Calculated properties

With HSE06, we obtain for Al(In) in c-indium sesquioxide (charge +1, spin 1/2, on the In site with 6 O at a mean 2.19 Å, about C2 symmetry, nucleus: In with 6 O at 2.17 to 2.25 Å, 4.84 Å from the atom with the most spin, mean of 2 alike) a quadrupole coupling eQVzz/h of ¹¹⁵In of 161 MHz, a field-gradient asymmetry η of 0.34 and a net spin on the atom (in its Voronoi cell) of 0.000 electrons.